First-principles data

LDA run on MoIr3 [P63/mmc], Ta substituting for Mo, 1 in 6 finished: average DOS within approximately ±0.4 eV of the Fermi level = 0.573 states/eV per atom